{"formula": "an extra Al atom in organosilicate glass (SiCOH) with CH2 as a quarter of its bridges", "case": "Fermi level at mid-gap", "xc": "r2SCAN", "remark": "not checked against measurements; the glass is a bond-switching model", "most stable charge state [e]": 1}
{"formula": "Si", "sg": "Fd-3m, No. 227", "case": "substitutional Ti on the Si site at the 90° Shockley partial dislocation, Burgers vector 1/6⟨112⟩, line along ⟨110⟩, glide plane (111), core structure: glide set, with the double-period reconstruction, one defect per 15.4 Å of line", "xc": "HSE06 on r2SCAN geometries", "remark": "not checked against measurements", "most stable charge state (at the core, Fermi level at mid-gap) [e]": 0.00, "most stable charge state (in the bulk, Fermi level at mid-gap) [e]": 0.00, "transition level above the bulk valence band (0/-1, at the core) [eV]": 0.74, "transition level above the bulk valence band (0/-1, in the bulk) [eV]": 0.96}
{"formula": "an extra Co atom in amorphous GeSe2", "case": "Fermi level at mid-gap", "xc": "r2SCAN", "remark": "not checked against measurements; a learned potential made the glass; the guest binds to a flaw of the glass in some cells", "most stable charge state [e]": 0.00}
{"formula": "interstitial Mg impurity in hydrogenated silicon nitride dielectric (amorphous SiN:H, [H] = 20 at.%)", "case": "EF = (E_VBM + E_CBM)/2", "xc": "r2SCAN+rVV10 on r2SCAN geometries", "remark": "not checked against measurements; the glass is a bond-switching model; no lower charge was tried; the guest binds to a flaw of the glass in some cells", "most stable charge state [e]": 0.00}
{"formula": "GaN", "sg": "P6_3mc, No. 186", "case": "nitrogen vacancy at the mixed (a+c) threading dislocation, Burgers vector b = 1/3⟨11-23⟩, ξ ∥ [0001], glide plane (1-100), most stable core structure found, defect spacing of 10.4 Å along the dislocation line", "xc": "HSE06 on r2SCAN geometries", "remark": "not checked against measurements", "most stable charge state (at the core, Fermi level at mid-gap) [e]": 1, "most stable charge state (in the bulk, Fermi level at mid-gap) [e]": 1, "transition level above the bulk valence band (+3/+1, at the core) [eV]": 1.06, "transition level above the bulk valence band (+1/-1, at the core) [eV]": 2.46, "transition level above the bulk valence band (+3/+1, in the bulk) [eV]": 0.42, "transition level above the bulk valence band (+1/0, in the bulk) [eV]": 3.10}
{"formula": "Ge", "sg": "Fd-3m, No. 227", "case": "substitutional Al on the Ge site at the 30° Shockley partial dislocation, Burgers vector 1/6⟨112⟩, line along ⟨110⟩, glide plane (111), core structure: glide set, with its core atoms paired along the line, one defect per 16.1 Å of line", "xc": "HSE06 on r2SCAN geometries", "remark": "not checked against measurements; an electronic state is unsure", "most stable charge state (at the core, Fermi level at mid-gap) [e]": -1, "most stable charge state (in the bulk, Fermi level at mid-gap) [e]": -1}
{"formula": "one In atom inserted into a silicon-rich a-SiN:H network containing 13% hydrogen", "case": "EF = (E_VBM + E_CBM)/2", "xc": "PBEsol on r2SCAN geometries", "remark": "not checked against measurements; the glass is a bond-switching model", "most stable charge state [e]": 1}
{"formula": "interstitial Sb impurity in hydrogenated silicon nitride dielectric (amorphous SiN:H, [H] = 20 at.%)", "case": "EF = (E_VBM + E_CBM)/2", "xc": "r2SCAN", "remark": "not checked against measurements; the glass is a bond-switching model; no lower charge was tried; the guest binds to a flaw of the glass in some cells", "most stable charge state [e]": -1}